Crystal & Symmetry & System & Functional & Remark & Highest-frequency Γ mode without LO–TO splitting [1/cm] \\
\hline
NaAgCdGeSe4 & I-4 & +0.5% uniaxial strain along [100] & DFT-r2SCAN & without LO-TO splitting & 274 \\